Computed values

Compound & Symmetry & Case & expt. & Method & Remark & Formation energy [eV per atom] \\
\hline
wurtzite AlSb & - & - & AlSb (F-43m): formation enthalpy -0.261 eV/atom (298 K) & PET-MAD-S 1.6 (machine-learned potential) & - & -0.3 \\
Cs₂GeI₆ & Fm3̄m & - & - & GGA-PBEsol & - & -1.0 \\
ZnLi₂GeO₄ & C2/m & - & - & MACE-MPA-0 (machine-learned potential) & - & -1.9 \\
Zn₃STe₂ & C222 & - & - & revPBE & doubtful: it includes the strain energy of another functional's geometry & -0.5 \\
WNbSeS₃ & Cm & - & - & PBE+D3(BJ) & - & -1.0 \\
PdAuPb8 & C222 & - & - & PET-MAD-S 1.6 (machine-learned potential) & - & -0.1 \\
GeSb2Se2Te2 & R3m & sheet, 1 layer & - & vdW-DF-cx & - & -0.1 \\
KAgAlF5 & Pmmm & - & - & r²SCAN & doubtful: it includes the strain energy of another functional's geometry & -3.0 \\
NiFe & P6̄m2 & - & - & vdW-DF-C09 & doubtful: it includes the strain energy of another functional's geometry & 0.0 \\
Co₂Mg₉Ca & P6/mmm & - & - & LDA & doubtful: it includes the strain energy of another functional's geometry & 0.2 \\
MoMnN₂ & P6₃/mmc & - & - & GGA-PBE & doubtful: it includes the strain energy of another functional's geometry & -0.4 \\
AuPd₃Ca₂Si₄ & C222 & - & - & GGA-PBEsol & - & -0.8 \\
AuAgSSe & R3m & - & - & GGA-PBEsol & doubtful: it includes the strain energy of another functional's geometry & 0.1 \\
TiGePTe₂ & R3m & - & - & PET-OMat-S (machine-learned potential) & doubtful: it includes the strain energy of another functional's geometry & -0.3 \\
InGaSbBi & R3m & - & - & PET-MAD-S 1.6 (machine-learned potential) & - & -0.1 \\
Zn₂SiGeP₄ & I4̄ & - & - & MACE-MPA-0 (machine-learned potential) & - & -0.3 \\
Au₂SrAs₂ & P4/nmm & - & - & GGA-PBEsol & - & -0.5 \\
Pt₄SnSe₁₀ & C2/m & two-dimensional crystal, 1 layer & - & LDA & doubtful: it includes the strain energy of another functional's geometry & -0.3 \\
Al2GeSiO7 & Cm & - & - & GGA-PBEsol & - & -2.6 \\
PbSn₂O₄ & P4₂/mbc & - & - & GGA-PBEsol & - & -1.1 \\
ReMoS₄ & C2/m & - & - & PET-OMAD-S (machine-learned potential) & doubtful: it includes the strain energy of another functional's geometry & -0.7 \\
CsRbPdHgI6 & I-4m2 & - & - & PET-OMat-S (machine-learned potential) & - & -0.9 \\
WTaS₄ & Cm & two-dimensional crystal, 1 layer & - & PET-OMAD-S (machine-learned potential) & doubtful: it includes the strain energy of another functional's geometry & -1.0 \\
MgLi₅ & P6̄m2 & - & - & PET-OMAD-S (machine-learned potential) & - & 0.0 \\
Cd₂AsBr & R3m & - & - & PET-OMat-S+D3(BJ) (machine-learned potential) & - & -0.3 \\
IrTiZr₂Hf₄Si₈ & Pm & - & - & GGA-PBEsol & - & -0.8 \\
Ni₇ZrHf₃Ge₆ & R3̄m & - & - & GGA-PBE & - & -0.6 \\
Nb₂TaCN₂ & Immm & - & - & LDA & - & -1.2 \\
Ti₅Zr₃N₄ & Amm2 & - & - & r²SCAN & doubtful: it includes the strain energy of another functional's geometry & -1.4 \\
Sn₂Zr₂S₅Se₃ & - & two-dimensional crystal & - & r²SCAN & doubtful: it includes the strain energy of another functional's geometry & -1.0 \\
rutile SnO2 & P42/mnm & - & formation enthalpy -138.8 kcal/mol (rutile) & revPBE & doubtful: it includes the strain energy of another functional's geometry & -1.5 \\
WTa₂S₆ & - & two-dimensional crystal & - & GGA-PBEsol & - & -1.0 \\